DFT results

Compound & Symmetry & System & Theory & Result \\
\hline
VWAsP & #31 & - & SevenNet-0 (machine-learned potential) & formation energy -0.49 eV/atom \\
Sc4Pt2AgCu & #166 & neutral vacant copper site (VCu), 32-atom supercell, referenced to the pure elements & MACE-MPA-0 (machine-learned potential) & formation energy 0.55 eV \\